{"compound": "ThAu2In", "system": "slab model of the (110) surface, about 12 Å thick, with Ag for the outermost Au", "method": "BEEF-vdW", "WF [eV]": 4.03}
{"compound": "RhPt4", "space_group": "R-3m", "system": "(10-11) surface, 7.1 Å film", "method": "SOGGA", "WF [eV]": 5.57}
{"compound": "PdNiGe(10-10) surface", "space_group": "P-62m", "system": "10.8 Å film", "method": "HSE06", "WF [eV]": 4.58}
{"compound": "YbPb3(111) surface", "space_group": "Pm-3m", "system": "8.3 Å film", "method": "BLYP", "WF [eV]": 3.37}